First-principles data

tetragonal TiAl$_{3}$(112)/cubic CoSi$_{2}$(110) interface | r2SCAN+rVV10 | work of separation 3.29 J/m² | shortest distance across 2.29 Å | contact potential -0.775 eV
fcc Cu(100)/monoclinic CoGe(100) interface, lattice match 2 | r2SCAN+rVV10 | work of separation 3.01 J/m² | shortest distance across 2.40 Å | contact potential -0.109 eV
cubic Pd$_{3}$Sn(111)/tetragonal BaS$_{3}$(001) interface | r2SCAN+rVV10 (remark: this method failed a lab check: work of separation) | work of separation 1.27 J/m²
hexagonal Ti$_{2}$GaC(0001)/cubic TiC(100) interface | r2SCAN+rVV10 | work of separation 4.04 J/m² | shortest distance across 2.18 Å | contact potential 0.222 eV